Computed values

An H atom (neighbours Zn at 1.82 Å (which has 3 O), In at 1.88 Å (3 O); nearest O at 2.48 and 2.75 Å) at an O vacancy with one H 2.7 Å away (charge 0; as H on metal; the missing O was bonded to 1 In, 1 Ga and 1 Zn; the metals nearest to the vacant site are In at 2.0 Å, Zn at 2.1 Å, Zn at 2.3 Å, Zn at 3.1 Å and In at 3.2 Å) in amorphous InGaZnO4 (a-InGaZnO4) was studied in r2SCAN (remark: not checked against measurements; a learned potential made the glass; the structure isn't a minimum in HSE06; it may ionize in a larger cell; this form is never the stable one in HSE06), where its isotropic hyperfine constant A_iso of ¹H equals 164 MHz, its principal hyperfine parameter Aii of ¹H (smallest in magnitude) equals 161 MHz, its principal hyperfine parameter Aii of ¹H (second largest in magnitude) equals 163 MHz and its principal ¹H hyperfine coupling constant of greatest magnitude equals 168 MHz.
Within rev-vdW-DF2, SiH2F2(a) → SiH2F(a) + F(a) on the Rh(100) facet (remark: this method missed its lab check; the path may rise further; it probably has a faster way to split; only an estimate, as no saddle converged; a reactant or product has no intact minimum; further bonds break past the saddle) is found to have a TS energy vs. gas-phase reactant of -0.20 eV.
Within harmonic transition-state theory on rev-vdW-DF2, the reaction AlH2(acac)* → AlH(acac)* + H* on Al-terminated Ni2Al3(10-11) (acac: acetylacetonate) (remark: this method missed its lab check on barriers) is found to have a base-10 logarithm of the per-site reverse rate constant in s⁻¹ at 300 °C and unit coverages of 9.6 and a log10 of the reactive sticking coefficient at 300 °C of 0.0.
a Pca2_1 HfO2 (111) slab in vacuum (5 cation layers) (polar axis c, Δn(O²⁻) = +1 at the positive face and −1 at the negative face per 45 Å² cell) was studied in PBEsol on r2SCAN+rVV10 geometries (remark: not checked against measurements), where its vacuum level of the positively polarized surface relative to the negatively polarized surface equals 0.38 eV.